Computed values

compound & symmetry & system & functional & remark & result \\
\hline
CaFe2SiP & I4mm & - & LDA & - & average DOS within approximately ±0.4 eV of the Fermi level 0.775 states/eV per atom \\
La2NiN2 & I4/mmm & - & r2SCAN+rVV10 & - & average DOS within approximately ±0.4 eV of the Fermi level 0.374 states/eV per atom \\
In2Ga2Te3S3 & Cm & - & SevenNet-l3i5+D3(BJ) (machine-learned potential) & - & Voigt–Reuss–Hill shear modulus 10.77 GPa; E_VRH 28.65 GPa; highest Γ-point phonon frequency of the simulation cell 299.2 cm^-1; alloy formation enthalpy from the Cmc21 parent compounds InGaS3 and InGaTe3 32.05 meV per atom; Poisson's ratio (Hill) 0.331 \\
Sc2InN3 & P4/nmm & (100) face, 9.6 Å thick film & MS-B86bl & doubtful: it includes the strain energy of another functional's geometry & surface formation energy 2.24 J/m² \\
Au3Zn & P-6m2 & (11-20) face, 4.4 Å thick film & r2SCAN & - & average DOS within approximately ±0.2 eV of the Fermi level 0.322 states/eV per atom \\
MgHfRhGa & F-43m & - & PBEsol & - & average volume per atom 16.4 Å3/atom \\
Cs2GeI4 & I4/mmm & (100) surface, 14.5 Å film & HSEsol & - & E_vac − E_VBM 5.15 eV \\
Ag3Sn & I4/mmm & neutral vacancy on the Sn sublattice, cell size N_atoms = 32 & r2SCAN & - & average DOS within approximately ±0.4 eV of the Fermi level 0.258 states/eV per atom \\